transition-state theory on HSE06-D3(BJ)//r²SCAN+rVV10 with a CCSD(T) cluster correction gives the reaction Br* + H* → HBr(g) (recombinative desorption) at two neighbouring rebonded atoms at a step's foot (Si-Br and Ge-H) on stepped Si(001)-(2×1) with rebonded SB steps, Cl-terminated except at the reaction site (surface supercell of 4.73 nm²) (remark: r2SCAN+rVV10 missed its lab check on barriers; the products lie above the transition state; the saddle may be that of another motion) a log₁₀ of the first-order rate constant for barrier crossing at 400 °C, in s⁻¹ of -4.3, a log₁₀ of the first-order rate constant for barrier crossing at 600 °C, in s⁻¹ of -0.1, a log₁₀ of the first-order rate constant for barrier crossing at 800 °C, in s⁻¹ of 2.6 and a log₁₀ of the first-order rate constant for barrier crossing at 1000 °C, in s⁻¹ of 4.4.
transition-state theory on HSE06-D3(BJ)//r²SCAN+rVV10 gives the reaction Si3H8(g) → Si2H5* + SiH3* (dissociative adsorption) at two top atoms that surface each other across a trough (bare Si and bare Si) on otherwise H-terminated Si(110) (surface supercell of 1.25 nm²) (remark: r2SCAN+rVV10 missed its lab check on barriers) a base-10 logarithm of the rate constant (s⁻¹) at 400 °C, with the adsorbed state as the initial state of 9.2, a base-10 logarithm of the rate constant (s⁻¹) at 600 °C, with the adsorbed state as the initial state of 10.1, a base-10 logarithm of the rate constant (s⁻¹) at 800 °C, with the adsorbed state as the initial state of 10.6 and a base-10 logarithm of the rate constant (s⁻¹) at 1000 °C, with the adsorbed state as the initial state of 11.0.
transition-state theory on ωB97M-V//r²SCAN+rVV10 gives the etch step *Ga + *OH + HF(g) + HF(g) → *Ga-F + HF(g) + H2O(g) (HF turning OH into H2O, with a second HF as the proton's relay) on GaAs(110), with one OH on each top Ga and one H on each top As (cell area 1.35 nm²) (remark: not checked against measurements; the products lie above the transition state; the surface is metastable, as it has a lower form) a base-10 logarithm of the forward rate constant in s⁻¹ at 25 °C, with the adsorbed state as the initial state of 9.7, a base-10 logarithm of the forward rate constant in s⁻¹ at 250 °C, with the adsorbed state as the initial state of 10.5 and a base-10 logarithm of the forward rate constant in s⁻¹ at 600 °C, with the adsorbed state as the initial state of 10.9.
transition-state theory on rev-vdW-DF2//r²SCAN+rVV10 gives the reaction O-SiH2(NEt2)* + N2O → O-SiH(NEt2)(OH)* + N2 (oxidant's insertion; following O-H* + SiH2(NEt2)2 → O-SiH2(NEt2)* + HNEt2; the grafted Si is bonded to one O of the surface) on silanol-terminated SiO2(101) in the α-cristobalite structure, α_OH = 4.9 OH/nm² (single silanols only) (surface supercell of 1.63 nm²) (remark: not checked against measurements) a base-10 logarithm of the rate constant (s⁻¹) at 300 °C, with the adsorbed state as the initial state of -3.8 and a base-10 logarithm of the rate constant (s⁻¹) at 400 °C, with the adsorbed state as the initial state of -1.4.